DFT results

Task: estimate the ωB97X-D3(BJ) result for the gas-phase conversion of RuCl4 to Ru(SiHCl2)Cl3 via silylation by SiH2Cl2 with release of HCl.
Answer: Ru-Si distance (new bond, first product) 2.33 Å, Mayer bond order of the first product's new ruthenium–silicon bond 0.95, Hirshfeld charge of Ru in the first product 0.42 e, new H–Cl bond length in the second product 1.28 Å and Mayer bond order (MBO) of the newly formed H–Cl bond in the second product 0.99